1. antiferrodistortive SrTiO3, Cu at the Ti position, net spin 1 μB at charge 0 and 2 μB at charge -1, in a metastable form at charge 0: HSE06 hybrid DFT (remark: may be a broken-symmetry spin state; depends on the cell's size; may include a distortion of the host itself) mass-weighted lattice relaxation ΔQ between the 0 and -1 charge states 2.64 amu^½ Å, maximum atomic displacement between charge states 0 and -1 0.17 Å
2. interstitial oxygen near the interface between amorphous Al2O3 and the underlying amorphous InGaZnO4, 4.4 Å into the amorphous InGaZnO4 from interface 1, bonded to 2 O at charge +2, bonded to 2 Ga + 1 Zn at charge -2: HSE06 hybrid DFT (remark: one site in one model; a metastable level; the glass itself may hold the carrier; the defect moves or rebonds away from this site; not converged with the cell's size; this method missed its lab check; includes rebonding) 1D configuration coordinate offset ΔQ, charge states 0/-1 7.9 amu^½ Å
3. monoclinic ZrO2 (space group P21/c), Mg on Zr's site, net spin 1 μB at charge -1 and 0 μB at charge -2: r2SCAN meta-GGA (remark: one charge is never the lowest (negative U)) mass-weighted lattice relaxation ΔQ between the -1 and -2 charge states 2.12 amu^½ Å, maximum atomic displacement between charge states -1 and -2 0.15 Å
4. β-Si3N4 (space group P63/m), C at the N position paired with B at the Si position, on the N site with 3 Si neighbours at a mean 1.73 Å, net spin 0 μB at charge 0 and 1 μB at charge -1: DD-r²SCAN mass-weighted lattice relaxation ΔQ between the 0 and -1 charge states 3.18 amu^½ Å, maximum atomic displacement between charge states 0 and -1 0.53 Å